{"compound": "(0001) corundum-type indium sesquioxide surface", "space_group": "R-3c", "system": "t_film = 4.9 Å", "method": "DFT-r2SCAN", "ionization potential [eV]": 5.68, "measured": "In2O3 (Ia-3): ionisation energy = 8.15 eV"}
{"compound": "orthorhombic Mo2W3Nb3", "space_group": "Immm", "method": "DFT-HSE06", "theoretical E_g [eV]": 0.00}
{"compound": "AgSn5", "space_group": "Fmmm", "system": "neutral Sn vacancy (10-fold site), 24-atom cell", "method": "DFT-r2SCAN", "remark": "doubtful: it relaxed to a cell whose proportions differ from the given one's by over 8%", "density of states within about 0.4 eV of the Fermi energy [states/eV per atom]": 0.488}
{"compound": "monoclinic Ni2TaS3", "space_group": "P2_1/m", "method": "r2SCAN+D3(BJ)", "E_form [eV atom⁻¹]": -0.79}
{"compound": "(110) tetragonal RhRuHf2 surface", "space_group": "P4/mmm", "system": "t_film = 9.1 Å", "method": "vdW-DF3-opt2", "work function Φ [eV]": 4.47}
{"compound": "orthorhombic Sn3Sr5", "space_group": "Fmmm", "system": "neutral Sn(i) center, Sn-rich case, periodic cell with 32 atoms", "method": "DFT-HSE06", "remark": "doubtful: it includes the strain energy of another functional's geometry", "energy of formation [eV]": 0.54}
{"compound": "Sc4HfTiO10", "space_group": "Cm", "method": "DFT-HSE06", "theoretical largest energy gap near the Fermi level [eV]": 5.069, "theoretical energy gap between occupied and unoccupied states [eV]": 5.069}
{"compound": "(001) monoclinic Ag2Ca4Sr surface", "space_group": "P2_1/m", "system": "t_film = 8.2 Å", "method": "MS0", "work function Φ [eV]": 2.60}
{"compound": "Al6As5Sb", "space_group": "C222", "system": "neutral As-on-Al antisite (next to 3 As and 1 Sb), 24-atom cell, from the pure elements", "method": "DFT-HSE06", "remark": "doubtful: it includes the strain energy of another functional's geometry", "energy of formation [eV]": 2.44}
{"compound": "(010) monoclinic PbCs2SbH surface", "space_group": "P2_1/m", "system": "t_film = 11.6 Å", "method": "DFT-r2SCAN", "film thickness t from the outermost nuclear positions [Å]": 10.25, "separation of the closest pair of atoms [Å]": 1.910}
{"compound": "(100) tetragonal SnIn2AgSr surface", "space_group": "I4mm", "system": "t_film = 4.6 Å", "method": "DFT-PBEsol", "theoretical E_g [eV]": 0.00}
{"compound": "Hf4AuS8", "space_group": "F-43m", "system": "(001) surface, 5.2 Å film", "method": "WC", "theoretical E_g [eV]": 0.00}
{"compound": "BaCaAuO2Cl", "space_group": "P2/m", "method": "DFT-PBEsol", "static dielectric constant ε_0": 11.2}
{"compound": "triclinic ordered MoSSe0.75Te0.25", "space_group": "P1", "system": "As(S) center (site 1 of 4), 1 out of 8", "method": "HSE06+D3(BJ)", "ΔE_sub [eV]": 1.68}
{"compound": "RuGeSi", "space_group": "P4/nmm", "method": "PBEsol+DMFT", "largest persistent d-electron local moment in the paramagnet [Bohr magnetons]": 0.073, "maximum instantaneous local moment of a d shell [Bohr magnetons]": 1.413, "quasiparticle mass enhancement": 1.100}
{"compound": "Hf3S4Te2", "space_group": "C2/m", "system": "Bi substituting for Hf (5-fold site), 1 in 9", "method": "r2SCAN+rVV10", "remark": "doubtful: the average over energy may be far from the value at the Fermi level itself, and can even change the other way", "density of states within about 0.4 eV of the Fermi energy [states/eV per atom]": 0.124}
{"compound": "Cs2SeF4Cl2", "space_group": "I4/m", "system": "O substituting for Cl, 1 in 8", "method": "PBE0", "theoretical energy gap between occupied and unoccupied states [eV]": 2.481, "total spin magnetic moment of the cell [Bohr magnetons]": 1, "largest local spin magnetic moment μ_spin [Bohr magnetons]": 0.312}
{"compound": "rhombohedral V2TiHf2N5", "space_group": "R3m", "system": "C(N) center (site 1 of 5), 1 out of 20", "method": "DFT-r2SCAN", "density of states within about 0.4 eV of the Fermi energy [states/eV per atom]": 0.496, "spin polarization near the Fermi level [%]": 44.99, "largest local spin magnetic moment μ_spin [Bohr magnetons]": 1.750}
{"compound": "(11-20) trigonal Ti2NbSiC4 surface", "space_group": "P3m1", "system": "t_film = 8.1 Å", "method": "r2SCAN+SOC", "density of states within about 0.2 eV of the Fermi energy [states/eV per atom]": 0.317}
{"compound": "Nb14MoIn", "space_group": "P4/mmm", "method": "DFT-PBEsol", "density of states within about 0.4 eV of the Fermi energy [states/eV per atom]": 1.061}
{"compound": "KFeAgF6", "space_group": "C2", "method": "optB88-vdW", "remark": "doubtful", "electron effective mass [m_0]": 6.57}
{"compound": "monoclinic ordered Sr0.75Ca0.25Ag2", "space_group": "C2", "method": "DFT-PBEsol", "V/N [Å³/atom]": 24.0}
{"compound": "hexagonal MoTaC2", "space_group": "P-6", "system": "neutral V(Mo) center (3-fold site), pure-element reservoirs, 36-atom supercell", "method": "MACE-MPA-0 (machine-learned potential)", "energy of formation [eV]": 2.59}
{"compound": "ordered ScTa0.5Nb0.5Ge", "system": "(001)-cut slab, thickness of about 15 Å, with substitution of the outermost Sc by Zr", "method": "HISS", "work function Φ [eV]": 2.71}
{"compound": "(001) triclinic BaSiTe3 surface", "space_group": "P-1", "system": "t_film = 7.9 Å", "method": "PBEsol+D3(BJ)", "theoretical minimum direct band gap [eV]": 1.306}
{"compound": "tetragonal ordered HfTa0.5Nb0.5C2", "space_group": "I4/mmm", "method": "TM", "density of states within about 0.4 eV of the Fermi energy [states/eV per atom]": 0.272}
{"compound": "TaMo3C2N2", "space_group": "P-6m2", "system": "(11-20) surface, 7.2 Å film", "method": "r2SCAN+SOC", "surface energy σ [J/m2]": 3.09}
{"compound": "(110) orthorhombic Zn3Pd8P2 surface", "space_group": "Cmmm", "system": "t_film = 13.0 Å", "method": "BEEF-vdW", "remark": "doubtful: it includes the strain energy of another functional's geometry", "surface energy σ [J/m2]": 0.89}
{"compound": "tetragonal Al4Cu2Fe", "space_group": "I4/mmm", "system": "Si(Al) center, 1 out of 20", "method": "DFT-r2SCAN", "density of states within about 0.4 eV of the Fermi energy [states/eV per atom]": 0.435}
{"compound": "(10-11) hexagonal Co6ScGe4Si2 surface", "space_group": "P6/mmm", "system": "t_film = 7.4 Å", "method": "DFT-PBEsol", "theoretical E_g [eV]": 0.00}
{"compound": "(100) orthorhombic BiSnAu2 surface", "space_group": "Pmmn", "system": "t_film = 8.8 Å", "method": "HISS+SOC", "remark": "doubtful", "density of states within about 0.2 eV of the Fermi energy [states/eV per atom]": 0.413}
{"compound": "(010) orthorhombic TlRbCsSb surface", "space_group": "Imm2", "system": "t_film = 6.2 Å", "method": "r2SCAN+SOC", "remark": "doubtful: it includes the strain energy of another functional's geometry", "surface energy σ [J/m2]": 0.16}